Computed values

r2SCAN run on CoMo₂Ti₃ [P4/mmm], (101) slab, 11.6 Å thin film finished: surface energy = 2.50 J/m2
PBEsol run on La₂PdRh₂ [Immm], (100) slab, 6.9 Å thin film finished: surface energy = 1.32 J/m2